DFT results

- scandium indium aluminum nitride Sc2InAlN4 (P4/mmm, no. 123), (110)-oriented surface, 8.9 Å thick film: r²SCAN EA 3.16 eV
- ordered Ga0.2Al0.8N(110) (I4/m, no. 87), 13.7 Å thick film: vdW-DF3-opt2 EA 2.93 eV
- Al2 Ga2 N1 P3(11-20) (P3m1, no. 156), 5.5 Å thick film: r²SCAN EA 4.20 eV
- CdSnAsSb (Cc), (010) surface, 13.4 Å film: HSE06 EA 4.13 eV
- Pb3 S1 Se4 Sn2(100) (I4/mmm, no. 139), 8.5 Å thick film: HSE06 EA 3.39 eV
- F2 O2 W1 (Cc, no. 9), two-dimensional structure, number of layers: 2: HSE06 EA 6.47 eV
- gallium aluminum antimonide GaAl2Sb3 (Cc, no. 9), (010)-oriented surface, 13.0 Å thick film: HSE06 EA 3.95 eV
- Br6 Ge1 Sc1 Tl1(11-20) (P312, no. 149), 10.5 Å thick film: r²SCAN EA 3.73 eV
- plumboselite (Pb3SeO5), two-dimensional structure, number of layers: 2: r2SCAN+rVV10 EA 2.32 eV
- PbO2 (Pnnm), (100) surface, 12.5 Å film: LDA EA 7.70 eV
- indium scandium oxide InScO3 (R3m, no. 160), (11-20)-oriented surface, 5.1 Å thick film: HSE06 EA 3.54 eV
- Ag2 Hg1 Se3 Si1 Te1(010) (Cm, no. 8), 12.5 Å thick film: r2SCAN+SOC EA 4.68 eV
- Mo1 S2 Se2 W1, two-dimensional structure: r²SCAN (remark: doubtful) EA 3.72 eV
- Ge1 Ni1 O3(0001) (R-3, no. 148), 13.6 Å thick film: HISS EA 1.59 eV
- Ca1 I1 N1 Sr1(11-20) (R-3m, no. 166), 3.9 Å thick film: PBEsol+D3(BJ) EA 1.00 eV
- lithium thallium selenide LiTlSe2 (I-42d, no. 122), (110)-oriented surface, 10.5 Å thick film: LDA EA 4.76 eV